Computed values

PBEsol gives La2AuHgSi2 in P-6m2 a DOS within ~0.2 eV of EF of 0.802 states/eV per atom.